Simulation summary

Ru (0001), bare, full inhibitor layer of trichloro(propyl)silane (bound by Si(nPr)Cl3 → SiC3H7Cl* + 2 Cl*), 1.3 molecules per nm² in a 1.57 nm² surface cell by r²SCAN+rVV10 (remark: the first product reacted further) -> work function 4.51 eV
Mo (110), bare, inhibitor layer of acetic acid (bound by AcOH → C2H3O* + O* + ½ H2), 0.7 molecules per nm² in a 1.54 nm² surface cell by r²SCAN+rVV10 (remark: the first product reacted further) -> work function 4.50 eV